Calculated properties

Ra2La2MgTi3O12 [R-3m] by DFT-r2SCAN -> r2SCAN gap without the coupling 2.84 eV
Tl2FePd3S6 [P-3m1] by DFT-HSE06 -> computed least direct gap 0.97 eV, computed band gap with spin-orbit coupling 0.88 eV
TiCu2Si2 [I4/mmm] by DFT-r2SCAN -> shear modulus 57.9 GPa, Young's modulus 154 GPa, Poisson ratio 0.33, density 5.71 g/cm³, hydrostatic bulk modulus 150 GPa, universal anisotropy index 0.34
Ca5ScIn6 [Immm] by DFT-r2SCAN -> permittivity at 633 nm (ε1) -7.4, permittivity at 633 nm (ε2) 19
GdCd4O(BO3)3 [Cm] by r²SCAN shifted to the HSE06 gap -> refractive index at long wavelengths 1.85, electronic permittivity 3.43, refractive index at 589 nm 1.88, birefringence at long wavelengths 0.049, birefringence at 589 nm 0.054, Abbe number 42
Nb4CuSi [P4/mcc] by DFT-r2SCAN -> states at the Fermi level per eV per atom of its element (Nb 4d) 1.04, states at the Fermi level per eV per atom of its element (Cu 3d) 0.28, states at the Fermi level per eV per atom of its element (Si 3p) 0.11
Li5Sn2 [R-3m] by DFT-r2SCAN (remark: metallic, and in good metals electrons carry most of the heat) -> bulk over shear modulus 1.21, longitudinal sound speed 4.31 km/s, transverse sound speed 2.70 km/s, mean sound speed 2.97 km/s, Debye temperature 338 K, minimum lattice thermal conductivity 0.79 W/(m K)
TlCaYCl6 [P-31c] by r²SCAN+rVV10 -> mean electron mass 1.80 m_e
Rb2SrNp2O7 [I4/mmm] by DFT-r2SCAN -> volume 17.6 Å³/atom
Ca2Ir2InGe3 [Cm] by DFT-r2SCAN -> width of hyperbolic range 0.00 eV, mean interband ε2 from 800 to 2500 nm 30
CaFeZrNbO7 [C2/c] by r²SCAN+U -> volume 12.0 Å³/atom
BaSi2 (barium silicide) [P6/mmm] by DFT-r2SCAN -> mean Bader basin volume (Ba) 27.6 Å³, mean Bader basin volume (Si) 24.0 Å³
ZrTaMn4 [R3m] by DFT-r2SCAN -> reflectance (450 nm) 53 %, reflectance (550 nm) 54 %, reflectance (633 nm) 56 %, reflectance (650 nm) 55 %
LaMnPt2 [R-3m] by DFT-r2SCAN -> unscreened plasma energy of free electrons 3.43 eV, lowest plasmon 10.03 eV, sunlight absorbed by an opaque piece 44 %, daylight through a 10 nm film 26 %, mean interband ε2 from 800 to 2500 nm 37
MnHfSb2O8 [Cmmm] by r²SCAN+U -> field gradient Vzz (Mn) -0.66 ×10²¹ V/m², field gradient's asymmetry (Mn) 0.13, quadrupole coupling size (Mn) 5.27 MHz, highest NQR line (Mn) 1.58 MHz, field gradient Vzz (Hf) 22.5 ×10²¹ V/m², field gradient's asymmetry (Hf) 0.11
BaDyFe4O7 [P1] by DFT-HSE06 (remark: 4f moments left out) -> sizes of the largest moments within atomic spheres (Fe) 3.77 μB, sizes of the largest moments within atomic spheres (O) 0.22 μB
Y2Au4ZnGa3 [P-4m2] by DFT-r2SCAN -> absorption of a small sphere in water (400 to 700 nm) 24 μm²/μm³, absorption of a small sphere in water (700 to 1350 nm) 5.3 μm²/μm³
In4GeS4 [Pa-3] by DFT-r2SCAN -> band centre from the valence band top (filled shells, Ge 4p) -1.53 eV, electrons per atom (filled shells, S 3p) 4.6, band centre from the valence band top (filled shells, S 3p) -2.23 eV
Zr5Pb3Ge [P63/mcm] by DFT-r2SCAN (remark: metallic, and in good metals electrons carry most of the heat) -> bulk over shear modulus 1.57, longitudinal sound speed 4.60 km/s, transverse sound speed 2.70 km/s, mean sound speed 2.99 km/s, Debye temperature 317 K, minimum lattice thermal conductivity 0.70 W/(m K)
Ca3LaPt4 [P4/mmm] by DFT-r2SCAN -> interband ε2 (0.5 eV) 23, interband ε2 (0.75 eV) 13, interband ε2 (1 eV) 22, interband ε2 (1.25 eV) 30, interband ε2 (1.5 eV) 29, interband ε2 (2 eV) 18
CaLa2Cr2Ti2O12 [C2] by r²SCAN+U shifted to the HSE06 gap -> refractive index at 589 nm (along b) 2.33, refractive index at 589 nm (at 16° from a) 2.72, refractive index at 589 nm (at 16° from c) 2.76
SrBiPaO2 [I4mm] by DFT-r2SCAN -> nearest neighbours (Pa–O) 2.22 Å, nearest neighbours (Sr–O) 2.51 Å, nearest neighbours (Bi–Pa) 3.43 Å
PbMgCdF6 [P-31c] by DFT-r2SCAN -> field gradient Vzz (Cd) 5.65 ×10²¹ V/m², field gradient's asymmetry (Cd) 0.00, field gradient Vzz (F) -4.95 ×10²¹ V/m², field gradient's asymmetry (F) 0.46
(H3O)NO3·2H2O [P212121] by r²SCAN+rVV10 shifted to the HSE06 gap -> onset of direct absorption at 1 per μm 6.76 eV, computed onset above band gap 1.04 eV, onset of direct absorption at 10 per μm 6.80 eV, direct absorption at 589 nm 0.00 per μm, efficiency of an ideal solar cell 0.5 μm thick by direct absorption 0.0 %